compound  symmetry  method  remark  formation energy per atom [eV/atom]
Ta2MgO6  P42/mnm  GGA-PBE  doubtful: it includes the strain energy of another functional's geometry  -2.93
In2Co2AgAu  P-6m2  GGA-PBE  not the ground state  0.26